DFT results

1. γ-Ni(111) surface, film thickness 10.0 Å: WC (remark: doubtful: it includes the strain energy of another functional's geometry) E_surf 2.29 J/m² [measured: Ni (Fm-3m): mean surface energy 2.28 J/m² (crystal-vapor)]